Within DFT-HSE06, an Al–vacancy defect pair (Al_Si–V_N) in β-silicon nitride [P6_3/m, no. 176] (at the N site with 3 Si neighbors (average distance 1.73 Å), spin moment 0 μB in the +2 charge state and 1 μB in the +1 charge state) (remark: one charge is never the lowest (negative U); such barriers missed their lab check, and real ones can be far lower) is found to have a Marcus barrier for conduction-band electron capture by the +2 charge state of 0.65 eV, a classical hole capture barrier at charge +1 from the configuration coordinate diagram of 0.03 eV and a nonradiative hole capture barrier in the Marcus approximation, charge state +1 before capture of 0.05 eV.
Within DD-r²SCAN, Sn on In's site next to W on In's site in InGaZnO4 [P2/m] (with its cations ordered, on the In site with 6 O neighbours at a mean 2.19 Å and the In site with 6 O neighbours at a mean 2.19 Å, net spin 1 μB at charge +3 and 2 μB at charge +2, in a metastable form at charge +2) (remark: the pair isn't bound at some charges; the carrier changes its orbital on the way; such barriers missed their lab check, and real ones can be far lower) is found to have a Marcus barrier for conduction-band electron capture by the +3 charge state of 0.00 eV and a nonradiative hole capture barrier in the Marcus approximation, charge state +2 before capture of 0.70 eV.
Within DFT-HSE06, an O-on-F substitution in fluorite calcium fluoride (μ_tot(q = 0) = 1 μB, μ_tot(q = -1) = 0 μB) (remark: from an extrapolated curve; such barriers missed their lab check, and real ones can be far lower) is found to have a Marcus barrier for conduction-band electron capture by the 0 charge state of 1.32 eV, a classical hole capture barrier at charge -1 from the configuration coordinate diagram of 0.71 eV and a nonradiative hole capture barrier in the Marcus approximation, charge state -1 before capture of 0.61 eV.
Within HISS, a Sb–Si defect pair (Sb_Si–Si_i) in c-silicon (net spin moment: 0 μB for charge +3, 1 μB for charge +2, metastable defect configuration for charge +2) (remark: the pair isn't bound at some charges; the carrier changes its orbital on the way; such barriers missed their lab check, and real ones can be far lower) is found to have a Marcus barrier for conduction-band electron capture by the +3 charge state of 0.37 eV, a classical hole capture barrier at charge +2 from the configuration coordinate diagram of 0.00 eV and a nonradiative hole capture barrier in the Marcus approximation, charge state +2 before capture of 0.01 eV.
As on O's site in wurtzite ZnO [P63mc] (net spin 1 μB at charge +4 and 0 μB at charge +3) was studied in DD-r²SCAN (remark: it has rearranged away from the named sites; one charge is never the lowest (negative U); the same atoms are lower as another defect; an unsure charge correction; such barriers missed their lab check, and real ones can be far lower), where its Marcus barrier for conduction-band electron capture by the +4 charge state equals 0.54 eV, its classical hole capture barrier at charge +3 from the configuration coordinate diagram equals 0.00 eV and its nonradiative hole capture barrier in the Marcus approximation, charge state +3 before capture equals 0.00 eV.
A Rh-on-Hf substitution in HZO [Pc, no. 7] (μ_tot(q = 0) = 1 μB, μ_tot(q = -1) = 0 μB) was studied in DFT-r2SCAN (remark: the host also self-traps holes; such barriers missed their lab check, and real ones can be far lower), where its nonradiative hole capture barrier in the Marcus approximation, charge state -1 before capture equals 0.11 eV.
Within DD-r²SCAN, a Fe-on-Si substitution in sinoite (disilicon dinitride oxide) (μ_tot(q = 0) = 4 μB, μ_tot(q = -1) = 5 μB) (remark: such barriers missed their lab check, and real ones can be far lower) is found to have a nonradiative hole capture barrier in the Marcus approximation, charge state -1 before capture of 0.16 eV.
Within HISS, a P-on-O substitution in beta-gallium(III) oxide [C2/m, no. 12] (on the O site with 4 Ga neighbours at a mean 2.01 Å, and after taking an electron on the O site with 3 Ga neighbours at a mean 1.87 Å, net spin 0 μB at charge +7 and 1 μB at charge +6) (remark: it has rearranged away from the named sites; the same atoms are lower as another defect; one charge is never the lowest (negative U); an unsure charge correction; one vibration describes it poorly; the host also self-traps holes; from an extrapolated curve; such barriers missed their lab check, and real ones can be far lower) is found to have a nonradiative hole capture barrier in the Marcus approximation, charge state +6 before capture of 0.02 eV.
Within DFT-r2SCAN, an Ag-on-Al substitution in alpha-aluminum oxide [R-3c, no. 167] (μ_tot(q = +1) = 1 μB, μ_tot(q = 0) = 2 μB) (remark: such barriers missed their lab check, and real ones can be far lower) is found to have a nonradiative hole capture barrier in the Marcus approximation, charge state 0 before capture of 0.00 eV.
A B-on-Si substitution in 3C-silicon carbide (μ_tot(q = 0) = 1 μB, μ_tot(q = -1) = 0 μB) was studied in HISS (remark: the carrier changes its orbital on the way; from an extrapolated curve; such barriers missed their lab check, and real ones can be far lower), where its Marcus barrier for conduction-band electron capture by the 0 charge state equals 0.12 eV, its classical hole capture barrier at charge -1 from the configuration coordinate diagram equals 0.03 eV and its nonradiative hole capture barrier in the Marcus approximation, charge state -1 before capture equals 0.04 eV.
Within DD-r²SCAN, an Ag-on-Sn substitution in rutile stannic oxide [P4_2/mnm, no. 136] (μ_tot(q = +1) = 0 μB, μ_tot(q = 0) = 1 μB) (remark: a lower electronic state was found; such barriers missed their lab check, and real ones can be far lower) is found to have a Marcus barrier for conduction-band electron capture by the +1 charge state of 0.93 eV, a classical hole capture barrier at charge 0 from the configuration coordinate diagram of 0.05 eV and a nonradiative hole capture barrier in the Marcus approximation, charge state 0 before capture of 0.03 eV.
Interstitial As in zinc-blende GaAs [F-43m] (net spin 1 μB at charge 0 and 0 μB at charge -1, in a metastable form at charge 0) was studied in HISS (remark: such barriers missed their lab check, and real ones can be far lower), where its nonradiative hole capture barrier in the Marcus approximation, charge state -1 before capture equals 0.36 eV.